Computed values

AgAlSiO4 in I-4
functional: DFT-LDA
theoretical smallest direct gap: 2.659 eV

ZrSe2 in P6_3mc, No. 186, at the lattice parameters of TiSe2
functional: SCAN+rVV10
density of states within about 0.2 eV of the Fermi level: 0.179 states/eV per atom

CsInZrF6 in C2, No. 5
functional: PET-MAD-S 1.6 (machine-learned potential)
volume: 23 Å³ per atom

MgZnO2 in Cmmm, No. 65, biaxial ε∥ = -0.75%, (001) plane
functional: r²SCAN
lattice constant a: 7.708 Å
lattice constant b: 7.722 Å
lattice constant c: 3.294 Å
density: 4.123 g/cm³
mean distance to the nearest neighbour: 1.943 Å
shortest distance from O to its first shell of neighbours: 1.934 Å

MgCoB in P4/nmm, No. 129
functional: GGA-PBEsol
remark: without LO-TO splitting
top optical phonon: 549 cm⁻¹

BaTiAsPS8 in P3, No. 143
functional: HSE
energy of formation: -0.8 eV per atom

BaPdGe3 in I4mm, No. 107
functional: SevenNet-l3i5 (machine-learned potential)
remark: without LO-TO splitting
top optical phonon: 180 cm⁻¹

MgCd2ZnSTe3 in Amm2, No. 38
functional: PET-OMat-S (machine-learned potential)
volume: 31 Å³ per atom